DFT results

titanium (Ti) (space group P6_3/mmc, #194) ([0001] tensile deformation with full transverse and shear relaxation) was studied in RPBE (remark: in r2SCAN the structure is unstable, or nearly so, even before it's strained; sensitive to the electronic smearing), where its true tensile stress (at 15% tensile strain) equals 14.2 GPa, its true tensile stress (at 17.5% tensile strain) equals 14.8 GPa, its true tensile stress (at 20% tensile strain) equals 15.7 GPa, its true tensile stress (at 22.5% tensile strain) equals 16.8 GPa, its true tensile stress (at 25% tensile strain) equals 18.0 GPa and its true tensile stress (at 27.5% tensile strain) equals 19.1 GPa.